First-principles data

Boltzmann equation in the hybrid HSE06, with Y's mass set to 114.8 run on double perovskite YNMO, temperature: 300, mass of: Y, mass: 114.8 (remark: without scattering by spins) finished: lattice thermal conductivity along the b axis at 300 K from the Boltzmann transport equation in HSE06 with the atomic mass of one element changed = 6.57 W/(m K), lattice thermal conductivity along the c axis at 300 K (BTE, HSE06) with the atomic mass of one element altered = 7.17 W/(m K)